At the r²SCAN level, Co migration by the vacancy mechanism in Ni2Al3 (P-3m1) (on Ni's site, paired with a vacancy of Ni, rich limits set by the pure elements or spontaneous vacancies, ignoring other compounds) (remark: this method missed its lab check; diffusion in real samples may be far faster) shows an activation energy of diffusion with equilibrium vacancies (Ni-rich) of 4.73 eV and an activation energy of diffusion with equilibrium vacancies (Al-rich) of 3.13 eV.